Simulation summary

Pb$_{2}$ZrSnO$_{6}$ (R3m) by LDA → volume 13.8 Å³ per atom
SnSrTi2O6 (Amm2) by SevenNet-l3i5 (machine-learned potential) → volume 12.8 Å³ per atom
Co$_{2}$NiRuSi$_{8}$ (Pmm2) by MACE-MPA-0 (machine-learned potential) → volume 13.6 Å³ per atom
BiAlO$_{3}$ (P4mm) by rev-vdW-DF2 → volume 11.9 Å³ per atom